Calculated properties

Formula; Space group; System; Theory; Remark; Theoretical E_gap [eV]
V2LuLaO8; I-4m2; -; GGA-PBEsol; -; 2.9
Hf2Si (dihafnium silicide); I4/mcm; ε_[100] = -3%, uniaxial; r²SCAN; -; 0.0
Ba2Ca2AsBiS; I4mm; -; HSE03; -; 0.9
PbMoF6; P312; -; r²SCAN; -; 0.4
Ga2In4Te3Se3; P3m1; +2.4% equibiaxial strain in (0001); mBEEF; -; 0.3
ordered Hg0.2Cd0.8S0.6Se0.4; Imm2; lattice fixed to that of HgZn4S3Se2; HSE; -; 1.9
RhIrGe4; P4/mmm; -; HSE; -; 0.0
AmO2 (americium(IV) oxide); I41/amd; -; HSE; doubtful; 0.4